We ran r2SCAN+rVV10 on As1 In3 Se3 (Pmn2<sub>1</sub>, No. 31) (for T = 600 K) and found that its heat-carrier mean free path (median) is 8.4 nm, its median v<sub>g</sub> of heat-carrying phonons is 1.4 km s⁻¹ and its median τ of heat-carrying phonons is 7.1 ps.